Simulation summary

compound	symmetry	system	method	remark	result
cubic Mo3Si	Pm-3n, cubic	carbon trapped by the molybdenum vacancy, C coordination: 1 Si + 5 Mo	r2SCAN+rVV10 on rescaled r2SCAN geometries	not checked against measurements	ZPE-uncorrected E_bind(C_i–vacancy) with attraction taken as positive 2.37 eV; zero-point-corrected vacancy binding energy E_bind of interstitial C (ZPE from r2SCAN, positive when binding is favorable) 2.40 eV
monoclinic HfO<sub>2</sub>	P2<sub>1</sub>/c	technetium on the hafnium site, charge -1, spin 1, about C1 symmetry, nucleus: O with 1 Tc at 2.00 Å and 2 Hf at 2.04 to 2.07 Å, 2.0 Å from the atom with the most spin	DD-PBE0 on HSE06 geometries	-	¹⁷O isotropic hyperfine coupling constant -1.21 MHz; anisotropic ¹⁷O hyperfine coupling constant b (A∥ = a + 2b) -3.36 MHz; e²qQ/h for ¹⁷O -2.33 MHz; spin-up minus spin-down electron count in the atom's Voronoi cell 0.065 electrons
4H-SiC	-	sulfur–germanium complex (S_C–Ge_Si), hexagonal-site C plus hexagonal-site Si, spin moment 0 μB at q = +2, 1 μB at q = +1	HSE06	the pair isn't bound at some charges; such energies were too low in their lab check	E_opt (vertical), electron photoionization to the conduction band from charge +1 1.15 eV; E_em^vert (h⁺ capture, initial q = +1) 1.99 eV
rhenium adatom on rhodium (111)	-	-	RPBE	the same calculation in r2SCAN+rVV10 missed its lab check on metal adatoms	energy change on adsorbing an isolated atom on the surface (negative if bound) -4.596 eV
2H-AlN	-	rhenium-for-aluminum substitution (Re_Al), spin-polarized, total moment 2 μB at charge state +2 and 1 μB at charge state +1	HISS	such values missed their lab check	PL band width W(0 K) for electron capture by the +2 state 0.47 eV; emission FWHM at 0 K for hole capture in charge state +1 0.47 eV
GaAs (F-43m) with Sc on 1.56% of the Ga sites (3.4×10²⁰ cm⁻³)	-	periodic array of neutral dopants, at the undoped r2SCAN lattice, no spin-orbit coupling	LAK on r2SCAN geometries	not checked against measurements	L-valley offset from the conduction band edge in the undoped material 0.271 eV; change in L-valley energy upon doping, measured from the conduction band edge -0.010 eV
bixbyite In2O3	Ia-3, cubic	vacancy–titanium complex (v_In–Ti_In), 6-fold O-coordinated In site (mean distance 2.18 Å) and 6-fold O-coordinated In site (mean distance 2.19 Å), total magnetic moment 1 μB for q = -1 and 0 μB for q = -2, metastable configuration for q = -1	HISS	one charge is never the lowest (negative U); the host also self-traps holes; such barriers missed their lab check, and real ones can be far lower	Marcus activation energy for hole capture by the defect in charge state -2 0.10 eV
Si(100)-(2×1), with one OH and one H on each dimer, and every OH on the same side of the row	-	those unreacted O-H bonds that were held in place (2 per cell) around the step O-H* + Hf(NEtMe)4 → O-Hf(NEtMe)3* + HNEtMe, 1.2 nm² cell	finite-field PBEsol	not checked against measurements; each bond is taken as a local mode	total stretching-mode intensity I_IR before the reaction step (surface-normal field) 34 km/mol